Relaxed structures from a DFT study of atomic Cl adsorbed on Si-terminated MnP-type RhSi(011) (axes b < a < c) precovered with 20.2 Rh per nm²

They can include metastable forms and reference structures, such as a clean host or a free molecule. Learned potentials proposed many of the starting structures, and made any amorphous part.

A slab (ClRh80Si48), relaxed in rev-vdW-DF2 with the first 48 atoms held:
129
Lattice="13.2151 0 0 -5.5688 11.9845 0 0 0 25" pbc="T T F"
Si 12.645 1.027 6
Si 5.431 1.414 6
Si 7.949 4.023 6
Si 0.735 4.41 6
Si 3.253 7.019 6
Si 9.255 7.406 6
Si -1.443 10.016 6
Si 4.559 10.403 6
Rh 10.353 0.718 6.726
Rh 1.421 2.201 6.726
Rh 5.657 3.714 6.726
Rh 9.94 5.197 6.726
Rh 0.961 6.71 6.726
Rh 5.244 8.194 6.726
Rh -3.735 9.707 6.726
Rh 0.548 11.19 6.726
Rh 3.475 0.243 6.992
Rh 7.711 1.756 6.992
Rh -1.221 3.239 6.992
Rh 3.015 4.752 6.992
Rh 7.298 6.235 6.992
Rh -1.681 7.748 6.992
Rh 2.602 9.231 6.992
Rh 6.838 10.744 6.992
Si 3.701 2.543 7.718
Si 9.702 2.93 7.718
Si -0.995 5.539 7.718
Si 5.006 5.926 7.718
Si 7.524 8.535 7.718
Si 0.31 8.922 7.718
Si 2.828 11.531 7.718
Si -4.386 11.918 7.718
Si 0.161 2.173 8.795
Si 6.162 2.559 8.795
Si 8.68 5.169 8.795
Si 1.466 5.556 8.795
Si 3.984 8.165 8.795
Si -3.23 8.552 8.795
Si -0.712 11.161 8.795
Si 5.289 11.548 8.795
Rh 6.848 0.35 9.521
Rh 11.084 1.863 9.521
Rh 2.152 3.346 9.521
Rh 6.388 4.859 9.521
Rh -2.544 6.343 9.521
Rh 1.692 7.856 9.521
Rh 5.975 9.339 9.521
Rh -3.004 10.852 9.521
Rh 4.228 1.408 9.769
Rh 8.451 2.93 9.767
Rh -0.468 4.405 9.767
Rh 3.755 5.929 9.772
Rh 8.052 7.401 9.771
Rh -0.94 8.922 9.772
Rh 3.353 10.392 9.777
Rh 7.578 11.918 9.772
Si 9.092 0.739 10.543
Si 1.968 1.069 10.548
Si 4.398 3.735 10.543
Si 10.488 4.064 10.544
Si -0.295 6.73 10.548
Si 5.796 7.06 10.547
Si 8.218 9.727 10.55
Si 1.1 10.051 10.56
Si 5.603 0.332 11.567
Si 11.598 0.737 11.562
Si 0.911 3.341 11.562
Si 6.902 3.726 11.562
Si 9.43 6.329 11.56
Si 2.209 6.734 11.572
Si 4.729 9.322 11.562
Si -2.488 9.721 11.556
Rh 3.315 0.069 12.287
Rh 7.607 1.53 12.283
Rh -1.372 3.074 12.283
Rh 2.922 4.536 12.286
Rh 7.145 6.054 12.29
Rh -1.776 7.533 12.287
Rh 6.74 10.527 12.292
Rh 2.444 9.061 12.352
Rh 4.061 11.483 12.447
Rh 0.624 1.033 12.462
Rh 4.936 2.498 12.451
Rh 9.14 4.02 12.455
Rh 0.245 5.502 12.463
Rh 4.45 7.024 12.456
Rh 8.755 8.49 12.458
Rh -0.25 10.02 12.469
Si 2.939 2.046 13.734
Si -1.753 5.014 13.749
Si 4.856 4.989 13.736
Si 6.758 8.02 13.744
Si 9.515 2.006 13.76
Si 0.162 8.015 13.773
Si -4.569 10.997 13.763
Si 2.07 11.04 13.772
Rh 11.478 0.827 13.933
Rh 1.003 3.266 13.945
Rh 6.795 3.774 13.948
Rh 9.523 6.238 13.941
Rh 4.821 9.253 13.946
Rh -2.61 9.788 13.93
Rh 5.686 0.254 13.962
Rh 2.098 6.788 13.952
Rh 3.33 0.172 15.137
Rh 7.194 6.142 15.144
Rh -1.755 7.63 15.123
Rh 0.514 0.877 15.24
Rh 7.655 1.624 15.183
Rh 4.802 2.325 15.248
Rh -1.311 3.168 15.171
Rh 9.054 3.853 15.232
Rh 2.983 4.644 15.161
Rh 0.121 5.353 15.241
Rh 4.406 6.83 15.211
Rh 8.653 8.309 15.23
Rh 2.504 9.14 15.16
Rh -0.379 9.861 15.227
Rh 6.745 10.674 15.181
Rh 3.962 11.377 15.203
Rh 2.327 2.397 16.132
Rh 5.436 4.593 16.137
Rh -2.357 5.385 16.14
Rh 6.199 8.39 16.121
Rh -4.011 10.609 16.118
Rh 10.124 1.648 16.15
Rh 0.628 7.602 16.213
Rh 1.447 11.357 16.17
Cl 1.898 9.267 17.495

A slab (ClRh80Si48), relaxed in rev-vdW-DF2 with the first 48 atoms held:
129
Lattice="13.2151 0 0 -5.5688 11.9845 0 0 0 25" pbc="T T F"
Si 12.645 1.027 6
Si 5.431 1.414 6
Si 7.949 4.023 6
Si 0.735 4.41 6
Si 3.253 7.019 6
Si 9.255 7.406 6
Si -1.443 10.016 6
Si 4.559 10.403 6
Rh 10.353 0.718 6.726
Rh 1.421 2.201 6.726
Rh 5.657 3.714 6.726
Rh 9.94 5.197 6.726
Rh 0.961 6.71 6.726
Rh 5.244 8.194 6.726
Rh -3.735 9.707 6.726
Rh 0.548 11.19 6.726
Rh 3.475 0.243 6.992
Rh 7.711 1.756 6.992
Rh -1.221 3.239 6.992
Rh 3.015 4.752 6.992
Rh 7.298 6.235 6.992
Rh -1.681 7.748 6.992
Rh 2.602 9.231 6.992
Rh 6.838 10.744 6.992
Si 3.701 2.543 7.718
Si 9.702 2.93 7.718
Si -0.995 5.539 7.718
Si 5.006 5.926 7.718
Si 7.524 8.535 7.718
Si 0.31 8.922 7.718
Si 2.828 11.531 7.718
Si -4.386 11.918 7.718
Si 0.161 2.173 8.795
Si 6.162 2.559 8.795
Si 8.68 5.169 8.795
Si 1.466 5.556 8.795
Si 3.984 8.165 8.795
Si -3.23 8.552 8.795
Si -0.712 11.161 8.795
Si 5.289 11.548 8.795
Rh 6.848 0.35 9.521
Rh 11.084 1.863 9.521
Rh 2.152 3.346 9.521
Rh 6.388 4.859 9.521
Rh -2.544 6.343 9.521
Rh 1.692 7.856 9.521
Rh 5.975 9.339 9.521
Rh -3.004 10.852 9.521
Rh 4.229 1.408 9.771
Rh 8.452 2.929 9.771
Rh -0.471 4.4 9.776
Rh 3.755 5.926 9.771
Rh 8.051 7.4 9.769
Rh -0.942 8.922 9.767
Rh 3.355 10.397 9.767
Rh 7.578 11.921 9.773
Si 9.097 0.737 10.549
Si 1.972 1.068 10.547
Si 4.395 3.735 10.549
Si -0.3 6.731 10.543
Si 5.791 7.062 10.548
Si 8.22 9.727 10.544
Si 1.096 10.056 10.544
Si 10.492 4.058 10.56
Si 5.606 0.335 11.561
Si 11.6 0.743 11.572
Si 0.904 3.329 11.562
Si 6.903 3.729 11.556
Si 9.426 6.324 11.567
Si 2.206 6.729 11.563
Si 4.733 9.332 11.563
Si -2.49 9.718 11.562
Rh 3.321 0.063 12.291
Rh 7.614 1.538 12.286
Rh 2.916 4.533 12.29
Rh 7.139 6.061 12.287
Rh -1.786 7.522 12.284
Rh 2.451 9.066 12.283
Rh 6.745 10.528 12.287
Rh -1.381 3.07 12.355
Rh 0.238 5.491 12.448
Rh 8.759 8.49 12.45
Rh 0.626 1.03 12.458
Rh 4.932 2.498 12.457
Rh 9.14 4.027 12.469
Rh 4.447 7.023 12.463
Rh -0.253 10.011 12.455
Rh 4.068 11.495 12.465
Si 2.935 2.031 13.743
Si 6.761 8.041 13.731
Si -4.541 10.979 13.739
Si 2.071 11.008 13.75
Si 9.549 2.018 13.771
Si 4.818 5.001 13.764
Si -1.753 5.05 13.773
Si 0.121 7.996 13.762
Rh 5.698 0.244 13.941
Rh 0.997 3.26 13.947
Rh 6.781 3.797 13.93
Rh 2.086 6.82 13.934
Rh 4.824 9.257 13.945
Rh -2.598 9.768 13.947
Rh 11.489 0.799 13.953
Rh 9.508 6.244 13.963
Rh 3.367 0.15 15.142
Rh 7.633 1.641 15.125
Rh 7.147 6.166 15.134
Rh 0.582 0.839 15.211
Rh 4.829 2.315 15.231
Rh -1.322 3.15 15.161
Rh 9.017 3.866 15.223
Rh 2.918 4.685 15.185
Rh 0.137 5.383 15.205
Rh 4.338 6.869 15.24
Rh -1.742 7.618 15.185
Rh 8.623 8.316 15.246
Rh 2.509 9.16 15.171
Rh -0.339 9.845 15.233
Rh 6.8 10.64 15.165
Rh 3.945 11.341 15.244
Rh 2.375 2.397 16.12
Rh 5.378 4.615 16.118
Rh 6.15 8.392 16.132
Rh -3.96 10.584 16.135
Rh 1.466 11.379 16.139
Rh 10.018 1.608 16.211
Rh -2.377 5.367 16.172
Rh 0.729 7.639 16.151
Cl 11.283 3.274 17.497

A slab (ClRh80Si48), relaxed in rev-vdW-DF2 with the first 48 atoms held:
129
Lattice="13.2151 0 0 -5.5688 11.9845 0 0 0 25" pbc="T T F"
Si 12.645 1.027 6
Si 5.431 1.414 6
Si 7.949 4.023 6
Si 0.735 4.41 6
Si 3.253 7.019 6
Si 9.255 7.406 6
Si -1.443 10.016 6
Si 4.559 10.403 6
Rh 10.353 0.718 6.726
Rh 1.421 2.201 6.726
Rh 5.657 3.714 6.726
Rh 9.94 5.197 6.726
Rh 0.961 6.71 6.726
Rh 5.244 8.194 6.726
Rh -3.735 9.707 6.726
Rh 0.548 11.19 6.726
Rh 3.475 0.243 6.992
Rh 7.711 1.756 6.992
Rh -1.221 3.239 6.992
Rh 3.015 4.752 6.992
Rh 7.298 6.235 6.992
Rh -1.681 7.748 6.992
Rh 2.602 9.231 6.992
Rh 6.838 10.744 6.992
Si 3.701 2.543 7.718
Si 9.702 2.93 7.718
Si -0.995 5.539 7.718
Si 5.006 5.926 7.718
Si 7.524 8.535 7.718
Si 0.31 8.922 7.718
Si 2.828 11.531 7.718
Si -4.386 11.918 7.718
Si 0.161 2.173 8.795
Si 6.162 2.559 8.795
Si 8.68 5.169 8.795
Si 1.466 5.556 8.795
Si 3.984 8.165 8.795
Si -3.23 8.552 8.795
Si -0.712 11.161 8.795
Si 5.289 11.548 8.795
Rh 6.848 0.35 9.521
Rh 11.084 1.863 9.521
Rh 2.152 3.346 9.521
Rh 6.388 4.859 9.521
Rh -2.544 6.343 9.521
Rh 1.692 7.856 9.521
Rh 5.975 9.339 9.521
Rh -3.004 10.852 9.521
Rh 4.228 1.41 9.774
Rh 8.451 2.93 9.764
Rh -0.464 4.406 9.769
Rh 3.757 5.926 9.791
Rh 8.049 7.4 9.77
Rh -0.941 8.923 9.767
Rh 3.357 10.396 9.768
Rh 7.58 11.918 9.77
Si 9.098 0.738 10.539
Si 10.492 4.062 10.541
Si -0.299 6.732 10.546
Si 8.22 9.725 10.548
Si 1.098 10.056 10.545
Si 1.969 1.069 10.551
Si 4.389 3.734 10.566
Si 5.794 7.055 10.564
Si 5.6 0.34 11.557
Si 11.604 0.733 11.559
Si 0.919 3.337 11.57
Si 6.899 3.726 11.557
Si 9.424 6.331 11.557
Si 2.206 6.716 11.558
Si 4.738 9.326 11.569
Si -2.493 9.723 11.558
Rh 3.318 0.073 12.298
Rh 7.617 1.535 12.272
Rh -1.373 3.063 12.282
Rh 7.142 6.048 12.299
Rh -1.779 7.535 12.28
Rh 2.455 9.054 12.279
Rh 6.745 10.53 12.288
Rh 9.145 4.027 12.447
Rh 2.935 4.53 12.365
Rh 0.626 1.036 12.463
Rh 4.943 2.5 12.471
Rh 0.237 5.488 12.452
Rh 4.443 7.01 12.501
Rh 8.745 8.486 12.462
Rh -0.252 10.022 12.452
Rh 4.065 11.491 12.451
Si 9.544 2.012 13.733
Si -1.759 4.998 13.74
Si 2.074 11.004 13.737
Si 2.964 2.049 13.764
Si 4.838 5.014 13.812
Si 0.13 8.02 13.754
Si 6.753 7.983 13.757
Si -4.555 11.002 13.75
Rh 5.719 0.254 13.936
Rh 11.485 0.803 13.937
Rh 6.801 3.771 13.944
Rh 9.541 6.245 13.934
Rh 2.068 6.811 13.922
Rh 4.84 9.261 13.95
Rh -2.614 9.778 13.933
Rh 1.005 3.254 13.954
Rh 3.395 0.133 15.136
Rh 0.526 0.859 15.237
Rh 7.682 1.621 15.156
Rh -1.308 3.155 15.17
Rh 9.055 3.838 15.234
Rh 2.868 4.691 15.238
Rh 0.096 5.357 15.231
Rh 7.254 6.121 15.166
Rh -1.742 7.633 15.164
Rh 8.669 8.313 15.23
Rh 2.502 9.15 15.155
Rh -0.368 9.859 15.238
Rh 6.779 10.654 15.17
Rh 3.934 11.333 15.236
Rh 4.861 2.291 15.263
Rh 4.301 6.929 15.28
Rh 10.135 1.622 16.131
Rh 2.368 2.336 16.115
Rh 5.438 4.604 16.094
Rh -2.369 5.369 16.135
Rh 0.703 7.648 16.133
Rh 6.219 8.378 16.107
Rh -3.974 10.61 16.119
Rh 1.459 11.359 16.134
Cl 3.683 5.681 17.357
